Compound, Symmetry, System, Theory, Result
heazlewoodite-type trinickel diselenide, -, -, r²SCAN, average phonon frequency of the Ni atoms 190 cm-1; average phonon frequency of the Se atoms 181 cm-1
BaBi₂F₈, "C2/m, no. 12", n-type carriers, r2SCAN+SOC, Seebeck coefficient S at T = 900 K and doping concentration 1e+18 cm⁻³ -794 uV/K; Seebeck coefficient S at T = 900 K and doping concentration 1e+19 cm⁻³ -595 uV/K; Seebeck coefficient S at T = 900 K and doping concentration 1e+20 cm⁻³ -396 uV/K; Seebeck coefficient S at T = 900 K and doping concentration 1e+21 cm⁻³ -196 uV/K